DFT results

As vacancy in MgSiAsP (space group Cc) was studied in DD-RSH-CAM, where its (+3/+2) triple donor level above the valence band equals 0.34 eV, its (+3/+2) triple donor level below the conduction band equals 1.67 eV, its (+2/+1) double donor level above the valence band equals 0.43 eV, its (+2/+1) double donor level below the conduction band equals 1.58 eV, its (+1/0) donor level above the valence band equals 1.01 eV and its (+1/0) donor level below the conduction band equals 1.00 eV.

Within r²SCAN, a random substitutional alloy of BiVxAs1−xO4 (x = 0.75) (space group I41/a) is found to have an avg. NN spacing (V–O) of 1.72 Å and an avg. NN spacing (As–O) of 1.70 Å.

Within DD-RSH-CAM, a C atom occupying an As lattice site (C_As) in MgSnAsP (space group I212121) (remark: further charges may be stable) is found to have a (+1/-1) transition level above the valence band of 0.23 eV and a (+1/-1) transition level below the conduction band of 1.62 eV.

Within r²SCAN, the (010) surface of La2SiO4Se (space group Pbcm) (ending in La over 2 O, from the bulk band edges) is found to have an ionization potential (IP) of 4.10 eV.

C14H16N2O8Zn(010) (space group P-1) (O-terminated, with 2 H, a half layer of H, O and CH beneath, from the bulk band edges) was studied in HSE, where its electron affinity (EA) equals 4.32 eV.

Within r2SCAN with HSE06 band edges, a vacancy on the O sublattice (V_O) in Cu2MoO4 (space group Fddd) is found to have a N_unpaired (q = 0) of 0.00, a N_unpaired (q = -1) of 1 and a N_unpaired (q = -2) of 0.00.

A vacancy on the Y sublattice (V_Y) in La3YO6 (space group R-3) (Wyckoff position 3a at (0, 0, 0), chemical potentials most favourable to the defect) was studied in r2SCAN with HSE06 band edges (remark: further charges may be stable), where its formation energy ΔE_f with the Fermi level at the center of the bandgap equals 1.74 eV.

ZrIr(001) (space group Cmcm) (ZrIr-terminated, with ZrIr beneath) was studied in r²SCAN, where its work function φ equals 4.12 eV.

Interstitial Bi (Bi_i) in RbBiCr4O14 (space group P21/c) was studied in r2SCAN with HSE06 band edges (remark: further charges may be stable), where its N_unpaired (q = +3) equals 0.00, its N_unpaired (q = +2) equals 1, its N_unpaired (q = +1) equals 2 and its N_unpaired (q = 0) equals 3.

Within r²SCAN, the (111) surface of thiospinel CuTi2S4 (space group Fd-3m) (ending in Ti over Cu) is found to have a work function φ of 3.24 eV.

Interstitial O in Y2Mo3O12 (space group Pba2) was studied in r2SCAN with HSE06 band edges, where its (+2/+1) double donor level above the valence band equals 0.51 eV, its (+2/+1) double donor level below the conduction band equals 4.52 eV, its (+1/0) donor level above the valence band equals 1.54 eV, its (+1/0) donor level below the conduction band equals 3.50 eV, its (0/-2) transition level above the valence band equals 2.98 eV and its (0/-2) transition level below the conduction band equals 2.05 eV.

Within r²SCAN, the complex formed by substitutional Au and an interstitial Na atom (Au_Si–Na_i) in elemental silicon-I (remark: at or just beyond a band edge in HSE06) is found to have a (+2/+1) double donor level above the valence band of -0.17 eV.